Formula	Space group	Method	Remark	Energy of mixing ΔE_mix (reference states: In5Ga3Te8 and In5Al3Te8, both in space group C2) [meV/atom]
monoclinic In5AlGa2Te8	C2	PET-OMat-S (machine-learned potential)	doubtful: the cell and its end members may not have kept one structure	34.18
monoclinic In5Al2GaTe8	C2	r²SCAN	doubtful: the cell and its end members may not have kept one structure	-37.68